Calculated properties

initially clean Mo(100) after adsorption of 20.2 F atoms per nm², reaction F(g) → F(surface), 0.79 nm² cell | RPBE//r²SCAN+rVV10 (remark: r2SCAN+rVV10 missed its lab check; a rebuilt layer, which a real surface needn't reach; r2SCAN+rVV10's magnetism here may be an artefact) | average ΔE of reaction over the coverage range from zero to the present coverage -4.31 eV
amorphous In-Ga oxide (In:Ga = 1:1), O atom (bonded to 2 In and 2 Ga; 2.91 Å from the defect) at interstitial H (charge -1; as a hydroxyl; nearest metals Ga at 2.4 Å, Ga at 2.4 Å, Ga at 2.6 Å, In at 2.9 Å and In at 3.1 Å) | r2SCAN meta-GGA (remark: not checked against measurements; a learned potential made the glass; it may ionize in a larger cell; metals trap two of the electrons, and in HSE06 such forms are almost never as stable as charge +1; includes a lasting rearrangement of the glass; without the cell's charged background, about 0.2 eV higher per unit of positive charge; with the core hole its sign may differ) | initial-state contribution to the O 1s binding energy shift from the average over O atoms in the defect-free film -0.33 eV | initial-state O 1s core-level binding energy shift relative to the same atom in the defect-free structure -0.44 eV
bare AlN(10-10), O atom (in ClMoO2; bonded to Mo, and to Al of the surface) of reacted MoO2Cl2 (split into ClMoO2 (on Al and N) and Cl (on Al)), coverage 1.08 per nm² | r²SCAN ΔSCF on r²SCAN+rVV10 geometries (remark: not checked against measurements; other products may be lower) | O 1s CLS vs. Mo-bonded O in gas-phase MoO2Cl2 -3.19 eV | O 1s initial-state shift vs. Mo-bound O in MoO2Cl2(g) -1.92 eV | screening term in ΔEB(O 1s) relative to Mo-bound O in MoO2Cl2(g) -1.27 eV
methylated a-SiO2 slab modeling SiOCH, bearing 2.8 Si-CH3 groups and 1.4 OH groups per nm², hexanethiol adsorbed, 1.45 nm² cell, gas at 10 Pa | transition-state theory on optB88-vdW//r²SCAN+rVV10 (remark: not checked against measurements; one patch of a glass that a learned potential made; the slab may have a lower form) | log10 of the equilibrium site occupancy (fraction of sites) by the intact molecule at 250 °C, neglecting reactions -3.7
gaseous InMe(nPr), name: methyl(propyl)indium | ωB97M-V//ωB97X-D3(BJ) (remark: not checked against measurements) | vertical IE 6.65 eV | IP_ad 5.66 eV | EA_v 0.79 eV | adiabatic electron affinity (EA_a) 1.24 eV | vertical detachment energy (VDE) of the anion 1.48 eV
4H-SiC in P63mc, interstitial Ni, 4H polytype, neutral, 1e20 defects/cm³, averaged over directions | PBEsol (partly with r²SCAN force constants) + T-matrix and Boltzmann transport (remark: the same calculation in r2SCAN missed its lab check; from a small supercell, whose images affect the defect strongly) | phonon thermal conductivity at room temperature with mean free paths limited to 20 nm by boundary scattering 25.8 W/m·K | phonon thermal conductivity at room temperature with mean free paths limited to 100 nm by boundary scattering 56.2 W/m·K | phonon thermal conductivity at room temperature with mean free paths limited to 1000 nm by boundary scattering 96.2 W/m·K
bond scission step SiClOC(CH3)(CHC(CH3)(O))* → SiOC(CH3)(CHC(CH3)(O))* + Cl* on the Ru/Si termination of CsCl-type RuSi(110) | optB88-vdW//rev-vdW-DF2 (remark: not checked against measurements) | ΔE_rxn (species adsorbed separately) 0.89 eV
Mo(CO)3* dissociation to Mo(CO)2* + CO* on Si-terminated MoSi2(112) (tetragonal phase) | harmonic transition-state theory on rev-vdW-DF2 (remark: this method missed its lab check on barriers) | lg(k_fwd/s⁻¹) at 200 °C 5.3 | lg(k_fwd/s⁻¹) at 300 °C 6.6 | lg(k_fwd/s⁻¹) at 400 °C 7.5 | base-10 logarithm of the per-site reverse rate constant in s⁻¹ at 300 °C and unit coverages 10.9
Si-doped ZnO (P63mc, 6.25% of Zn sites substituted, 2.6×10²¹ cm⁻³), periodic array of neutral dopants, at the undoped r2SCAN lattice, no spin-orbit coupling | LAK on r²SCAN geometries (remark: the same calculation in HSE06 missed its lab check) | absorption-edge blueshift of the pristine host in the rigid-band approximation (RBA) at equivalent electron doping 2.721 eV | m*_opt (undoped host, rigid bands, same electron concentration) 0.697 m_e | unscreened plasma energy of the undoped host in the rigid-band approximation at the same electron concentration 3.24 eV
CO on the (0001) surface of ruthenium | optB88-vdW//rev-vdW-DF2 (remark: the same calculation in rev-vdW-DF2 missed its lab check) | binding energy to the surface (negative if bound) -1.99 eV | formation energy E_f with respect to gaseous CH4, H2O and H2 0.65 eV
a free-standing (101) film of 6 cation layers cut from tetragonal (P42/nmc) HfO2, indexed on a 3.6 × 3.6 × 5.2 Å cell, 1×2 cell, bare, doped with 1 Si for Hf per 89 Å² cell, dopants in the second cation layer | r²SCAN+rVV10 (remark: not checked against measurements) | Si substitution energy referenced to α-cristobalite (taken up) and monoclinic HfO2 (given off) 0.533 eV per Si | dopant-induced shift in the vacuum-level step ΔE_vac (dopant side minus far side) -0.01 eV
the gas-phase dissociation SbCl2Br → SbCl2 + Br | PBE0-D3(BJ)//ωB97X-D3(BJ) (remark: not checked against measurements) | bond dissociation energy D_0 2.82 eV
pair of neutral Ge and Hf atoms in vacuum, lowest electronic state found, spin-unrestricted | scalar-relativistic ωB97M-V (remark: unlike r2SCAN's) | 2M_S at R = 1.3 Å 0.00 | 2M_S at R = 2.2 Å 2
hydroxylated m-ZrO2(-111) surface with terminal OH, bridging OH and H2O coverages of 2.3, 2.3 and 2.3 nm⁻² | PBEsol ΔSCF on r²SCAN+rVV10 geometries (remark: its lab check passed, but had no case like this; its calibration, in a metal, may not carry over) | vacuum-referenced Zr 3d5/2 XPS binding energy of the interior component at a depth of roughly 5 Å (calibrated to a single measured peak) 185.86 eV
interstitial O2 in amorphous InGaZnO_x (In:Ga:Zn = 5:1:6), at a site beside a void where it rests at charge 0 as a triplet O2 molecule, with O bonded to Zn at 2.33 Å, and O bonded to In at 2.56 Å, Fermi level at the conduction band minimum, against O2 gas | HSE06 (relaxed in HSE06) (remark: a learned potential made the glass; not checked against measurements, and a related check on crystals missed; without dispersion; one site in one model) | defect formation energy E^f[X^q] for q = 0 1.50 eV
lone titanium atom on a free-standing one-layer 1T-HfS2 membrane with one missing S atom in the top face, where it lands from below | r²SCAN+rVV10 (remark: this method missed its lab check) | vertical displacement from the sheet midplane, upward positive -2.02 angstrom
reaction ScCp2Cl* → Sc(cyclo[CCHCHCHCH])CpCl* + H* on Al/Sc-terminated Al3Sc(111) | optB88-vdW//rev-vdW-DF2 (remark: this method puts whole depositions too far uphill) | ΔE_rxn (species adsorbed separately) -0.83 eV
amorphous In-Ga-Zn oxide (In:Ga:Zn = 4:2:3), In atom (bonded to 5 O; 2.46 Å from the defect) at interstitial H (charge -1; as H on metal; nearest metals In at 1.8 Å, In at 2.2 Å, Zn at 2.4 Å, In at 2.5 Å and In at 3.1 Å) | HSE06 on r²SCAN geometries (remark: such values missed their lab check, which had only other elements; a learned potential made the glass; usually not the lowest form at this charge) | quadrupole coupling constant C_Q of ¹¹⁵In 264 MHz
amorphous InGaZnO4 with 6.9 OH per nm², surface O atom (bonded to Ga, and to Ta of the adsorbate; 1.0 Å below the adsorbate-free surface's top heavy atom) beside reacted TaCl5 (split into Cl4Ta (on In and O) and Cl (on Ga)), coverage 0.86 per nm² | r²SCAN on r²SCAN+rVV10 geometries (remark: one small patch, and a learned potential made the glass; the surface is metastable, as it has a lower form; other products may be lower) | Bader effective charge of oxygen in the ground state -1.17 e | final-state Bader charge of O, including the core-hole charge -0.74 e
rutile TiO2 in P42/mnm, Ag on Ti's site | DD-RSH-CAM (remark: less sure for a partly filled d or f shell) | ε(-/2-) − Ev 1.46 eV | Ec − ε(-/2-) 2.62 eV | ε(2-/3-) − Ev 2.15 eV | Ec − ε(2-/3-) 1.92 eV
dissociation of adsorbed Ta(CH3O)3(NH2) to adsorbed Ta(CH3O)3 and NH2 on N-terminated ε-TaN(10-11) | optB88-vdW//rev-vdW-DF2 (remark: this method puts whole depositions too far uphill) | ΔE_rxn (species adsorbed separately) -0.27 eV
Si(100)-(2×1), with one H on each dimer atom, band of the umbrella of CH3 bonded to N (4 modes per cell) at the reacting site after the step Si-H* + HfCp(NMe2)3 → Si-Hf(C5H5)(NMe2)2* + HNMe2, 1.2 nm² cell | r²SCAN+rVV10 (remark: not checked against measurements; this method's intensities are noisy on Si and Ge, and weak ones by twofold or more; the product may have lower forms) | IIR per cell (E ⊥ surface) 1.5 km/mol
interstitial O in a non-crystalline In-Ga-Zn mixed oxide (In:Ga:Zn = 2:1:1 by moles of metal), at a site where it rests at charge 0 as a peroxide ion, with O bonded to Ga at 2.05 Å, In at 2.49 Å, In at 2.60 Å, and O bonded to In at 2.15 Å, In at 2.21 Å, Fermi level at the conduction band minimum, against ½O2 | HSE06 hybrid DFT (remark: a learned potential made the glass; not checked against measurements, and a related check on crystals missed; one site in one model; includes a lasting rearrangement of the glass) | defect formation energy E^f[X^q] for q = 0 0.79 eV
clean Co(0001), reaction Ru(tmm)(CO)3 → Ru(tmm)(CO)2* + CO* (Ru(tmm)(CO)3 = tricarbonyl(trimethylenemethane)ruthenium) at a full inhibitor layer of acetylacetone (enol) (bound by Hacac → C5H7O2* + ½ H2; 2.7 per nm²), less one molecule per cell,, 1.47 nm² cell | optB88-vdW//r²SCAN+rVV10 (remark: not checked against measurements; a higher saddle may lie on the way; from a constrained structure, not a true saddle) | transition-state level, with the zero of energy at the separated reactants -1.49 eV | barrier height measured from the adsorbed state 0.82 eV | ΔETS = ETS(with inhibitor) − ETS(without inhibitor), best site on each surface 0.74 eV
o-hafnium dioxide in Pca2_1, Si at the Hf position, charge +1, spin 1/2, about C1 symmetry, nucleus: O with 3 Hf at 2.00 to 2.22 Å, 2.84 Å from the atom with the most spin | HSE06 hybrid DFT (remark: the electron may be partly the host's own) | oxygen-17 hyperfine interaction tensor eigenvalue closest to zero -0.71 MHz | ¹⁷O HFC principal value Aii (second largest in magnitude) -0.81 MHz | largest-magnitude principal value of the ¹⁷O hyperfine tensor -15.0 MHz | core-polarization contribution to the ¹⁷O isotropic hyperfine coupling constant 3.81 MHz
bare Ir(111), surface Ir atom (bonded to 9 Ir, and to C of the adsorbate; 0.1 Å above the adsorbate-free surface's top heavy atom; one of 2 alike) beside intact adsorbed benzene, coverage 0.98 per nm² | r²SCAN ΔSCF on r²SCAN+rVV10 geometries (remark: its lab check passed, but had no case like this) | Ir 4f7/2 binding energy (referenced to the Fermi level, calibrated to one measured line) 60.41 eV | ΔBE(Ir 4f7/2) vs. the substrate peak -0.40 eV | Ir 4f7/2 BE shift from the substrate line (initial-state part only) -0.50 eV | Ir 4f7/2 final-state shift vs. the substrate line 0.10 eV
gas-phase reaction HfCpCl3 + Si(OH)(CH3)(OSiH3)2 → Hf(OSi(CH3)(OSiH3)2)Cl3 + CpH, second reactant: a molecular model of a silanol beside a methyl; surface modeled: a low-k organosilicate | PW6B95-D3(BJ)//ωB97X-D3(BJ) (remark: not checked against measurements; another of the model's groups binds in the highest saddle, which may lie too low) | 298 K activation enthalpy for the singlet channel measured from the separated-reactant asymptote 45.1 kJ/mol
interstitial H in amorphous In-Zn oxide (In:Zn = 1:1), mean over samples | HSE06 (relaxed in HSE06) + transition-state theory with r²SCAN prefactors (remark: a learned potential made the glass; the activation energy is too high, to judge by measurements) | lg(D / cm² s⁻¹) at 100 °C for q = +1 -17.4 | lg(D / cm² s⁻¹) at 200 °C for q = +1 -14.1 | lg(D / cm² s⁻¹) at 300 °C for q = +1 -11.9 | lg(D / cm² s⁻¹) at 400 °C for q = +1 -10.4
gas-phase reaction Ti(iBu)(NMe2)3 → Ti(NMe2)3 + iBu | a collision-limit estimate on PBE0-D3(BJ) (remark: not checked against measurements) | common logarithm of an upper bound on the high-pressure-limit rate constant in s⁻¹ at 200 °C -6.9 | common logarithm of an upper bound on the high-pressure-limit rate constant in s⁻¹ at 300 °C -2.1 | common logarithm of an upper bound on the high-pressure-limit rate constant in s⁻¹ at 400 °C 1.2
the gas-phase reaction ZnCl2(CO) → ZnCl2 + CO | PBE0-D3(BJ) | d_reactant(Zn-C), leaving ligand 2.486 angstrom | sum of Wiberg-Mayer bond orders to the leaving ligand 0.09 | reciprocal of the compliance constant of the bond that breaks 11 N/m | q_Bader(leaving ligand) in the reactant 0.05 e | electronic dissociation energy to unrelaxed fragments 27 kJ/mol
amorphous oxide with a metal composition of In:Ga:Zn = 3:2:1, In atom (bonded to 6 O; 3.79 Å from the defect) at an O vacancy holding one H (charge -1; as H on metal; the missing O was bonded to 2 In and 2 Ga; nearest metals In at 2.0 Å, In at 2.3 Å, Ga at 2.3 Å, Ga at 2.3 Å and In at 2.9 Å) | r2SCAN meta-GGA (remark: not checked against measurements; a learned potential made the glass; it may ionize in a larger cell; metals trap two of the electrons, and in HSE06 such forms are almost never as stable as charge +1; without the cell's charged background, about 0.2 eV higher per unit of positive charge; with the core hole its sign may differ) | initial-state contribution to the In 1s binding energy shift from the average over In atoms in the defect-free film 0.14 eV | initial-state In 1s core-level binding energy shift relative to the same atom in the defect-free structure -0.06 eV
SiCl2I2 adsorbed on Si-terminated ZrSi2(021) (axes c < a < b) | RPBE//rev-vdW-DF2 (remark: the same calculation in rev-vdW-DF2 missed its lab check) | binding energy to the surface (negative if bound) 0.49 eV | reaction energy of formation from gaseous HCl, SiH4, HI and H2 -2.01 eV